First-principles data

With MS1, we obtain for Ca5Bi2O2 (No. 123) a ΔEf of -1.8 eV/atom.